Computed values

Within DFT (PBEsol), a neutral As<sub>Pd</sub> center (site 2 of 3) in tetragonal As<sub>3</sub>GaLa<sub>2</sub>Pd<sub>4</sub> (P-4m2, no. 115) (30 atoms per supercell, pure elements as reference) is found to have a defect formation energy of 1.57 eV.

Within DFT (r2SCAN), a neutral In-on-Cu antisite (site 1 of 4) in Cu8In3Sn (P3m1) (36-atom cell, from the pure elements) is found to have a defect formation energy of 0.94 eV.

A neutral Te vacancy (site 4 of 4) in Cd4ZnSeTe4 (Cm) (30-atom cell, from the pure elements) was studied in DFT (r2SCAN) (remark: doubtful: it includes the strain energy of another functional's geometry), where its defect formation energy equals 2.53 eV.

A neutral S<sub>Pb</sub> center (site 1 of 2) in orthorhombic Pb<sub>3</sub>S<sub>4</sub>Sn (Amm2, no. 38) (24 atoms per supercell, pure elements as reference) was studied in DFT (LDA) (remark: doubtful: it includes the strain energy of another functional's geometry), where its defect formation energy equals 2.49 eV.

Within hybrid DFT (HSE06), a neutral Mg<sub>Ag</sub> center (site 4 of 5) in tetragonal Ag<sub>7</sub>Ba<sub>2</sub>Mg (P-4m2, no. 115) (30 atoms per supercell, pure elements as reference) (remark: doubtful: it includes the strain energy of another functional's geometry) is found to have a defect formation energy of -0.03 eV.

Within optPBE-vdW, a neutral B<sub>i</sub> center in tetragonal IrPtW<sub>2</sub> (P4/mmm, no. 123) (36 atoms per supercell, pure elements as reference) (remark: doubtful: it includes the strain energy of another functional's geometry) is found to have a defect formation energy of 1.30 eV.

Within TM, a neutral Vac<sub>O</sub> center (4-fold site) in tetragonal NbO<sub>3</sub>Sr (I4/mcm, no. 140) (40 atoms per supercell, pure elements as reference) (remark: doubtful: it includes the strain energy of another functional's geometry) is found to have a defect formation energy of 6.12 eV.

A neutral Mo<sub>i</sub> center in monoclinic Cl<sub>2</sub>MoO<sub>2</sub> (Cc, no. 9) (30 atoms per supercell, pure elements as reference) was studied in DFT (LDA) (remark: doubtful: it includes the strain energy of another functional's geometry), where its defect formation energy equals 0.74 eV.

Within DFT (r2SCAN), a neutral Vac<sub>Se</sub> center (site 2 of 3) in monoclinic Pb<sub>5</sub>SSe<sub>3</sub>Te (Cm, no. 8) (30 atoms per supercell, pure elements as reference) (remark: doubtful) is found to have a defect formation energy of 2.41 eV.

Within hybrid DFT (HSE06), a neutral S<sub>i</sub> center in trigonal Cd<sub>6</sub>SSe<sub>7</sub>Zn<sub>2</sub> (P3m1, no. 156) (48 atoms per supercell, pure elements as reference) (remark: doubtful: it includes the strain energy of another functional's geometry) is found to have a defect formation energy of 1.15 eV.

A neutral P vacancy (site 3 of 4) in Ga5P4Sb (Cm) (30-atom cell, from the pure elements) was studied in SOGGA11 (remark: doubtful), where its defect formation energy equals 2.65 eV.

Within hybrid DFT (HSE06), a neutral Pt<sub>Ti</sub> center (site 1 of 2) in trigonal PtS<sub>8</sub>SnTi<sub>2</sub> (P3m1, no. 156) (36 atoms per supercell, pure elements as reference) (remark: doubtful: it includes the strain energy of another functional's geometry) is found to have a defect formation energy of 3.52 eV.

Within r2SCAN+SOC, a neutral Pd vacancy in IrPd2Te6 (P-31m) (27-atom cell, from the pure elements) (remark: doubtful: it includes the strain energy of another functional's geometry) is found to have a defect formation energy of 1.47 eV.

A neutral Va<sub>O</sub> center (site 2 of 4) in rhombohedral O<sub>4</sub>V<sub>2</sub>Zn (R3m, no. 160) (28 atoms per supercell, pure elements as reference) was studied in GAM (remark: doubtful: it includes the strain energy of another functional's geometry), where its defect formation energy equals 4.92 eV.

Within vdW-DF-cx, a neutral Vac<sub>Ir</sub> center in tetragonal GeIr<sub>2</sub>LaSi (I4mm, no. 107) (25 atoms per supercell, pure elements as reference) (remark: doubtful: it includes the strain energy of another functional's geometry) is found to have a defect formation energy of 1.78 eV.

A neutral O<sub>i</sub> center in monoclinic Cd<sub>2</sub>MgO<sub>8</sub>Zn<sub>5</sub> (Pm, no. 6) (32 atoms per supercell, pure elements as reference) was studied in DFT (r2SCAN), where its defect formation energy equals 1.55 eV.

Within GAM, a neutral Zr<sub>Ag</sub> center in hexagonal AgCuZr (P-6m2, no. 187) (36 atoms per supercell, pure elements as reference) (remark: doubtful: it includes the strain energy of another functional's geometry) is found to have a defect formation energy of 1.27 eV.

A neutral Vac<sub>Ca</sub> center in rhombohedral Al<sub>7</sub>Au<sub>3</sub>Ca (R-3c, no. 167) (44 atoms per supercell, pure elements as reference) was studied in DFT (PBEsol), where its defect formation energy equals 3.11 eV.

Within PET-OMat-S+D3(BJ) (machine-learned potential), a neutral S vacancy in ZrSHCl (R3m) (28-atom cell, from the pure elements) is found to have a defect formation energy of 3.34 eV.

A neutral Vac<sub>S</sub> center (site 1 of 2) in monoclinic Cd<sub>5</sub>S<sub>2</sub>Se<sub>4</sub>Zn (Cm, no. 8) (36 atoms per supercell, pure elements as reference) was studied in DFT (r2SCAN), where its defect formation energy equals 3.05 eV.

Within SevenNet-0 (machine-learned potential), a neutral Au<sub>Br</sub> center (site 2 of 2) in orthorhombic AuBr<sub>3</sub>Cs<sub>4</sub> (Cmmm, no. 65) (32 atoms per supercell, pure elements as reference) is found to have a defect formation energy of 3.11 eV.

Within AM05, a neutral Al<sub>C</sub> center (next to 6 Ti) in trigonal Al<sub>2</sub>C<sub>2</sub>Ti<sub>3</sub>W (P3m1, no. 156) (32 atoms per supercell, pure elements as reference) (remark: doubtful: it includes the strain energy of another functional's geometry) is found to have a defect formation energy of 6.25 eV.

Within optB86b-vdW, a neutral Vac<sub>Co</sub> center in filled skutterudite Co<sub>4</sub>Sb<sub>12</sub>Sn (34 atoms per supercell, pure elements as reference) (remark: doubtful: it includes the strain energy of another functional's geometry) is found to have a defect formation energy of 1.57 eV.

Within r2SCAN+SOC, a neutral Vac<sub>W</sub> center in tetragonal MoSnW (I4/mmm, no. 139) (30 atoms per supercell, pure elements as reference) (remark: doubtful: it includes the strain energy of another functional's geometry) is found to have a defect formation energy of 3.73 eV.